DFT results

1. bare, unpassivated amorphous InGaZnO4, surface Zn atom (bonded to 3 O, and to O of the adsorbate; 1.6 Å below the adsorbate-free surface's top heavy atom) beside intact adsorbed acetic acid, 0.86 nm⁻² coverage: r²SCAN ΔSCF on r²SCAN+rVV10 geometries (remark: its lab check passed, but had no case like this; one small patch, and a learned potential made the glass; at best metastable, as a reacted form is lower) core-level Zn 2p3/2 binding-energy shift (relative to the substrate's own line) 0.25 eV, initial-state part of the Zn 2p3/2 shift (relative to the substrate's own line) 0.09 eV, final-state (screening) part of the Zn 2p3/2 shift (relative to the substrate's own line) 0.16 eV